DFT results

| compound | space group | case | functional | remark | specific surface energy [J m-2] |
|---|---|---|---|---|---|
| CuPt-ordered In0.5Al0.5P(11-20) slab | R3m, rhombohedral | 6.0 Å thick film | PET-OMat-S (machine-learned potential) | - | 0.72 |
| NiCo2Si6(1 0 0) slab | I4/mmm, tetragonal | 5.6 Å thick film | DFT (LDA) | doubtful: it includes the strain energy of another functional's geometry | 2.02 |
| NbTaLi2O6(11-20) slab | R-3, rhombohedral | 5.2 Å thick film | SevenNet-0 (machine-learned potential) | doubtful: the cells may differ in a second way, such as a distortion that only some of them made, so their differences needn't come from the stated change | 0.66 |
| Ga3NSb2(1 0 0) slab | I-4m2, tetragonal | 7.8 Å thick film | MACE-MPA-0 (machine-learned potential) | - | 0.18 |
| dicobalt germanide (Co2Ge) | Pnma, orthorhombic | (0 1 0) surface plane, 7.6 Å thick film | DFT-PBEsol | - | 2.15 |
| Ni2Pd2PtFe(1 0 0) slab | C2, monoclinic | 4.3 Å thick film | DFT-PBEsol | - | 1.80 |
| niobium tetratelluride (NbTe4) | P4/mcc, tetragonal | (1 1 0) surface plane, 13.8 Å thick film | DFT-PBE | doubtful: it includes the strain energy of another functional's geometry | 0.25 |
| In3NPAs(11-20) slab | P3m1, trigonal | 4.0 Å thick film | PET-MAD-S 1.6 (machine-learned potential) | - | 0.40 |
| TiCo2Mn | Fm-3m | (110) surface, 4.0 Å film | revPBE | doubtful: it includes the strain energy of another functional's geometry | 2.28 |
| rock-salt CaTe | Fm-3m | (001) surface, 9.4 Å film | PBEsol+D3(BJ) | doubtful: it includes the strain energy of another functional's geometry | 0.62 |
| Hf3CN2 | P-3m1 | (10-10) surface, 8.3 Å film | DFT (LDA) | - | 3.32 |
| BiAgO2(1 1 0) slab | Pmc2_1, orthorhombic | 3.5 Å thick film | DFT-PBE | - | 0.12 |
| In3P2As(1 0 0) slab | Imm2, orthorhombic | 6.3 Å thick film | r2SCAN+D4 | doubtful: it includes the strain energy of another functional's geometry | 0.80 |
| ZnMg2O3(10-10) slab | P-3m1, trigonal | 10.3 Å thick film | DFT (LDA) | - | 2.98 |
| orthorhombic rhodium germanide(0 0 1) slab | - | 12.9 Å thick film | DFT-PBE | doubtful: it includes the strain energy of another functional's geometry | 1.59 |
| half-Heusler BiPtLu(1 1 0) slab | - | 11.5 Å thick film | DFT (LDA) | - | 1.30 |
| Ta2HfO6(11-20) slab | P-3m1, trigonal | 3.6 Å thick film | DFT-PBE | doubtful: it includes the strain energy of another functional's geometry | 0.58 |
| ordered W0.75Mo0.25Si2(0 1 0) slab | Cmmm, orthorhombic | 7.8 Å thick film | MACE-MPA-0 (machine-learned potential) | - | 2.30 |
| MoZrN2(11-20) slab | P-6m2, hexagonal | 4.5 Å thick film | DFT-PBE | - | 1.52 |
| β-copper(I) tetraiodomercurate(II) | - | (1 0 1) surface plane, 16.7 Å thick film | SevenNet-0 (machine-learned potential) | - | 0.07 |
| ordered Ge0.5Si0.5O2(0 0 1) slab | P-42_1m, tetragonal | 5.6 Å thick film | PBE+D3 | doubtful: it includes the strain energy of another functional's geometry | 1.24 |
| MnP-type platinum silicide(0 0 1) slab | - | 9.0 Å thick film | DFT-PBE | - | 1.44 |
| ordered Mg0.5Zn0.5Te(11-20) slab | R3m, rhombohedral | 6.6 Å thick film | DFT-PBEsol | - | 0.35 |
| PdTiSi2(0 1 0) slab | Pmc2_1, orthorhombic | 14.3 Å thick film | DFT-r2SCAN | - | 1.40 |
| molybdenum tetraboride (MoB4) | Immm, orthorhombic | (1 1 0) surface plane, 10.1 Å thick film | revPBE | doubtful: it includes the strain energy of another functional's geometry | 1.85 |
| PtPdSi | I-4m2 | (100) surface, 6.0 Å film | DFT-PBEsol | doubtful | 1.46 |
| Ti2CSi(1 0 0) slab | Imm2, orthorhombic | 7.3 Å thick film | PET-OMAD-S (machine-learned potential) | - | 2.34 |
| ordered Sc0.5Ga0.5N(10-10) slab | R-3m, rhombohedral | 4.5 Å thick film | DFT-PBEsol | - | 2.36 |
| Nb3Hf2(0 1 0) slab | Fmmm, orthorhombic | 9.8 Å thick film | PET-MAD-S 1.6 (machine-learned potential) | - | 1.74 |
| VTiO4(0 1 0) slab | Pc, monoclinic | 9.1 Å thick film | MACE-MPA-0 (machine-learned potential) | - | 0.63 |
| BiSbSe3(1 0 0) slab | Pnma, orthorhombic | 11.6 Å thick film | DFT-PBE | - | 0.04 |
| CuNa2F4(0 1 0) slab | P2_1/c, monoclinic | 9.2 Å thick film | DFT-PBEsol | - | 0.46 |